First-principles data

Q: What does DFT-r2SCAN give for diamond-cubic Ge (No. 227) (remark: doubtful: it includes the strain energy of another functional's geometry)?
A: The relative energy ΔE vs. the lonsdaleite-type polymorph is -17.22 meV atom⁻¹.